With HSE06 ΔSCF on r2SCAN geometries, we obtain for an In atom (neighbours O at 2.02, 2.19, 2.28, 2.30 and 2.64 Å; H at 1.83 Å; nearest metal In at 3.17 Å; 1.83 Å from the defect) at interstitial H (charge -1; as H on metal; nearest metals In at 1.8 Å, In at 2.3 Å, In at 2.4 Å, In at 3.6 Å and In at 3.7 Å) in amorphous In-Zn oxide (In:Zn = 5:1) (remark: not checked against measurements; a learned potential made the glass; usually not the lowest form at this charge; includes a lasting rearrangement of the glass; without the cell's charged background, about 0.2 eV higher per unit of positive charge) a core-level In 3d binding-energy shift (relative to its element's mean in the defect-free film) of 0.32 eV.

With r2SCAN ΔSCF, we obtain for an In atom (with a share of the trapped electrons; neighbours O at 2.07, 2.12 and 2.22 Å; nearest metal In at 2.86 Å; 3.28 Å from the defect) at interstitial H (charge -1; as a hydroxyl; nearest metals In at 2.6 Å, In at 2.6 Å, In at 2.8 Å, In at 2.9 Å and In at 3.3 Å) in amorphous In-Ga-O with In:Ga = 2:1 (remark: not checked against measurements; a learned potential made the glass; metals trap two of the electrons, and in HSE06 such forms are almost never as stable as charge +1; without the cell's charged background, about 0.2 eV higher per unit of positive charge) a core-level In 3d binding-energy shift (relative to its element's mean in the defect-free film) of -0.55 eV.

With r2SCAN ΔSCF, we obtain for an In atom (neighbours O at 2.02, 2.27, 2.27 and 2.30 Å; H at 1.77 Å; nearest metal In at 3.01 Å; 1.77 Å from the defect) at an O vacancy holding one H (charge -1; as H on metal; the missing O was bonded to 3 In and 1 Zn; nearest metals In at 1.8 Å, In at 2.3 Å, Zn at 2.7 Å, In at 3.7 Å and In at 3.8 Å) in amorphous In-Zn-O with In:Zn = 2:1 (remark: not checked against measurements; a learned potential made the glass; it may ionize in a larger cell; metals trap two of the electrons, and in HSE06 such forms are almost never as stable as charge +1; without the cell's charged background, about 0.2 eV higher per unit of positive charge) a core-level In 3d binding-energy shift (relative to its element's mean in the defect-free film) of 0.32 eV.

With LAK ΔSCF on r2SCAN geometries, we obtain for an In atom (with a share of the trapped electrons; neighbours O at 2.09, 2.15, 2.16 and 2.27 Å; nearest metal In at 2.87 Å; 1.8 Å from the defect) at an O vacancy (charge 0; the missing O was bonded to 3 In and 1 Ga; nearest metals In at 1.8 Å, In at 2.0 Å, Ga at 2.1 Å, In at 2.7 Å and Ga at 3.7 Å) in amorphous In-Ga oxide (In:Ga = 3:1) (remark: not checked against measurements; a learned potential made the glass; it may ionize in a larger cell) a core-level In 3d binding-energy shift (relative to its element's mean in the defect-free film) of -0.58 eV.

With r2SCAN ΔSCF, we obtain for a random atom in amorphous In-Ga-Zn-O (In:Ga:Zn = 4:1:1) (without defects) (remark: not checked against measurements; a learned potential made the glass) a core-level In 3d binding-energy shift (relative to its element's mean in the defect-free film, mean over 14 sites) of 0.06 eV, a core-level In 3d binding-energy shift (relative to its element's mean in the defect-free film, lowest of 14 sites) of -0.49 eV, a core-level In 3d binding-energy shift (relative to its element's mean in the defect-free film, highest of 14 sites) of 0.61 eV, a scatter (1σ) of the core-level In 3d binding-energy shift (over 14 sites) of 0.27 eV, a core-level In 3d binding-energy shift (relative to its element's mean in the defect-free film, mean over the 5 sites where it's bonded to 5 O) of 0.12 eV and a core-level In 3d binding-energy shift (relative to its element's mean in the defect-free film, mean over the 7 sites where it's bonded to 6 O) of -0.01 eV.

With HSE06 ΔSCF on r2SCAN geometries, we obtain for an In atom (neighbours O at 2.03, 2.05, 2.05 and 2.10 Å; nearest metal Zn at 2.95 Å) in amorphous In-Zn-O with In:Zn = 1:5 (undefected host, quenched structure no. 6) (remark: not checked against measurements; a learned potential made the glass) a core-level In 3d binding-energy shift (relative to its element's mean in the defect-free film) of 0.39 eV.

Calculations on an In atom (neighbours O at 2.16, 2.20, 2.20, 2.20 and 2.21 Å; H at 1.90 Å; nearest metal In at 3.10 Å; 1.9 Å from the defect) at an O vacancy holding one H (charge +1; as H on metal; the missing O was bonded to 4 In; nearest metals In at 2.0 Å, In at 2.1 Å, In at 2.2 Å, In at 2.9 Å and In at 3.5 Å) in amorphous In2O3 with LAK ΔSCF on r2SCAN geometries (remark: not checked against measurements; a learned potential made the glass; without the cell's charged background, about 0.2 eV higher per unit of positive charge) yield a core-level In 3d binding-energy shift (relative to its element's mean in the defect-free film) of 0.14 eV.

With HSE06 ΔSCF on r2SCAN geometries, we obtain for an In atom (neighbours O at 2.08, 2.08, 2.09 and 2.41 Å; H at 1.71 Å; nearest metal Zn at 2.84 Å; 1.71 Å from the defect) at an O vacancy with one H 3.3 Å away (charge -1; as H on metal; the missing O was bonded to 2 In and 2 Zn; the metals nearest to the vacant site are In at 1.6 Å, Zn at 1.8 Å, Zn at 2.0 Å, Zn at 2.3 Å and Zn at 3.6 Å) in amorphous In-Ga-Zn-O (In:Ga:Zn = 5:1:6) (remark: not checked against measurements; a learned potential made the glass; it may ionize in a larger cell; metals trap two of the electrons, and in HSE06 such forms are almost never as stable as charge +1; without the cell's charged background, about 0.2 eV higher per unit of positive charge) a core-level In 3d binding-energy shift (relative to its element's mean in the defect-free film) of -0.51 eV.

Calculations on an In atom (neighbours O at 2.09, 2.09, 2.11, 2.15, 2.23 and 2.61 Å; nearest metal Ga at 3.23 Å) in amorphous In-Ga-Zn-O (In:Ga:Zn = 2:3:1) (undefected host, quenched structure no. 7) with HSE06 ΔSCF on r2SCAN geometries (remark: not checked against measurements; a learned potential made the glass) yield a core-level In 3d binding-energy shift (relative to its element's mean in the defect-free film) of -0.26 eV.

With r2SCAN ΔSCF, we obtain for an In atom (with a share of the trapped electrons; neighbours O at 2.05, 2.06, 2.18 and 2.39 Å; nearest metal Ga at 2.66 Å; 1.82 Å from the defect) at an O vacancy holding one H (charge -1; as H on metal; the missing O was bonded to 3 In and 1 Ga; nearest metals Ga at 1.6 Å, In at 1.8 Å, In at 2.3 Å, In at 2.7 Å and In at 3.4 Å) in amorphous In-Ga-Zn oxide (In:Ga:Zn = 3:1:1) (remark: not checked against measurements; a learned potential made the glass; metals trap two of the electrons, and in HSE06 such forms are almost never as stable as charge +1; without the cell's charged background, about 0.2 eV higher per unit of positive charge) a core-level In 3d binding-energy shift (relative to its element's mean in the defect-free film) of -0.17 eV.

Calculations on an In atom (with a share of the trapped electrons; neighbours O at 2.09, 2.17 and 2.18 Å; nearest metal In at 2.84 Å; 2.15 Å from the defect) at an O vacancy holding one H (charge -1; as H on metal; the missing O was bonded to 2 In and 2 Zn; nearest metals In at 1.7 Å, Zn at 1.9 Å, In at 2.1 Å, Zn at 2.4 Å and Ga at 3.4 Å) in InGaZnO$_{4}$ quenched into the amorphous state at 3 K ps⁻¹ with HSE06 ΔSCF on r2SCAN geometries (remark: not checked against measurements; a learned potential made the glass; it may ionize in a larger cell; metals trap two of the electrons, and in HSE06 such forms are almost never as stable as charge +1; without the cell's charged background, about 0.2 eV higher per unit of positive charge) yield a core-level In 3d binding-energy shift (relative to its element's mean in the defect-free film) of -0.48 eV.

With HSE06 ΔSCF on r2SCAN geometries, we obtain for a metal with a share of the trapped electrons at an O vacancy (charge 0) in amorphous In-Ga-O with In:Ga = 1:1 (remark: not checked against measurements; a learned potential made the glass; some sites may ionize in a larger cell; some sites aren't minima in HSE06; some sites include a lasting rearrangement of the glass) a core-level In 3d binding-energy shift (relative to its element's mean in the defect-free film, mean over the 7 sites where it's bonded to 5 O) of -0.50 eV.